Simulation summary

Within r2SCAN + transition-state theory, H interstitial in amorphous InGaZnO4 (cooling rate 3 K/ps) (mean over samples) (remark: a learned potential made the glass; the activation energy is too high, to judge by measurements) is found to have a lg(D / cm² s⁻¹) at 100 °C, Fermi level at EC, with trapping at charge -1 of -17.4, a lg(D / cm² s⁻¹) at 200 °C, Fermi level at EC, with trapping at charge -1 of -14.0, a lg(D / cm² s⁻¹) at 300 °C, Fermi level at EC, with trapping at charge -1 of -11.8 and a lg(D / cm² s⁻¹) at 400 °C, Fermi level at EC, with trapping at charge -1 of -10.2.